Simulation summary

## gas-phase ion-pair formation e⁻ + NiCl2(OMe2) → NiCl2⁻ + Me2O⁺ + e⁻
r2SCAN-D4//ωB97X-D3(BJ) results
remark: not checked against measurements
thermochemical threshold energy at 0 K: 7.66 eV